DFT results

HSE12s predicts that ThCu<sub>2</sub>P<sub>2</sub>(11-20) (P-3m1, #164) (7.9 Å thick film) has a calculated smallest direct gap of 1.244 eV. SCAN+rVV10 gives the point defect Au<sub>Pt</sub> in V<sub>6</sub>PtIn (Pm-3, #200) (substituted fraction x = 1/4) a density of states within about 0.4 eV of the Fermi level of 1.157 states/eV per atom. PET-OMat-S (machine-learned potential) gives Ca<sub>2</sub>Ni (P-1, #2) a volume of 28.6 Å³/atom. optB88-vdW predicts that Nb substituting for Hf in Hf2Si (I4/mcm) (25% Nb) has a density of states within about 0.4 eV of the Fermi level of 0.462 states/eV per atom. rVV10 predicts that ZrV<sub>2</sub>Te<sub>6</sub> (C2/m, #12) has a calculated band gap of 0.00 eV. DFT-LDA gives the point defect V<sub>C</sub> (q = 0) in Cs<sub>2</sub>LiCoC<sub>6</sub>N<sub>6</sub> (Fm-3m, #225) (32-atom supercell, elemental reference states) (remark: doubtful: it includes the strain energy of another functional's geometry) a formation energy of 2.40 eV. rev-vdW-DF2 predicts that hafnium lead carbide (P6<sub>3</sub>/mmc, #194) has a density of states within about 0.2 eV of the Fermi level of 0.366 states/eV per atom. DFT (PBEsol) gives ordered La<sub>2</sub>Pt<sub>3</sub>Zn<sub>0.5</sub>Hg<sub>0.5</sub>Sn<sub>4</sub> (I-42m, #121) (remark: doubtful: the cell and its end members may not have kept one structure) an energy of mixing from La2Pt3ZnSn4 and La2Pt3HgSn4 in the P-4m2 structure of -2.015 meV/atom. M05-2X gives the point defect V<sub>As</sub> (q = 0) (site 2 of 5) in In<sub>2</sub>Ga<sub>4</sub>PAs<sub>5</sub> (Cm, #8) (36 atoms per supercell) (remark: doubtful) a net spin moment of the cell of 0.000 μB and a largest spin moment on one atom of 0.000 μB. r2SCAN meta-GGA gives the point defect Zn<sub>Ni</sub> in CoPd<sub>2</sub>Ni (Cmmm, #65) (substituted fraction x = 1/8) (remark: doubtful: the cell isn't fully relaxed) a density of states within about 0.4 eV of the Fermi level of 0.888 states/eV per atom, a spin polarisation near the Fermi level of -68.59 %, a net spin moment of the cell of 27.79 μB and a largest spin moment on one atom of 2.215 μB. DFT-LDA predicts that a (11-20) surface slab of ordered K<sub>0.5</sub>Na<sub>0.5</sub>GeAs (~8 Å thick, outermost Na replaced by In) has an ionization energy of 3.39 eV. vdW-DF-C09 predicts that Ta<sub>5</sub>Rh<sub>4</sub>Pd(1 0 1) (P4/mmm, #123) (11.2 Å thick film) has a calculated band gap of 0.00 eV. DFT (PBEsol) gives the (100) surface of SrCrMn2F8 (Cmmm) (3.5 Å film) (remark: not the ground state) a surface energy of 0.42 J/m2. HSE06 hybrid DFT gives the point defect B<sub>C</sub> (next to 1 C) in yttrium dicarbide (C2/m, #12) (substituted fraction x = 1/16) a density of states within about 0.4 eV of the Fermi level of 0.160 states/eV per atom. PBEsol+DMFT gives Ta<sub>3</sub>Ir<sub>2</sub>PdGaIn<sub>2</sub> (Amm2, #38) a calculated band gap of 0.00 eV. DFT (PBEsol) predicts that PrCu2P2 (P4/nmm) has a volume of 15.6 Å³/atom.